Calculated properties

WC predicts that rocksalt AgCl (Fm-3m, no. 225) (relaxed from P21/m) has an E − E$_{rocksalt}$ of 0.00 meV atom⁻¹.